With transition-state theory on optB88-vdW//r2SCAN+rVV10, we obtain for the reaction MoO2Cl2 → MoO2Cl* + Cl* at a full inhibitor layer of bis(dimethylamino)dimethylsilane (bound by SiMe2(NMe2)2 → SiC6H17N2* + ½ H2; 2.0 per nm²) on bare Mo(110) surface (1.54 nm² cell, gas at 10 Pa) (remark: not checked against measurements; from a constrained structure, not a true saddle; the adsorbed precursor is ionized, so this holds only at about one per cell; the inhibitors move aside, over an unknown barrier; the top may be a constrained point on the way into the layer; with estimated vibrations) a log10 of the net rate per site in s⁻¹, ignoring competing reactions (250 °C) of 4.2, a log10 of the net rate per site in s⁻¹, ignoring competing reactions (400 °C) of 4.2 and a log10 of the net rate per site in s⁻¹, ignoring competing reactions (550 °C) of 4.1.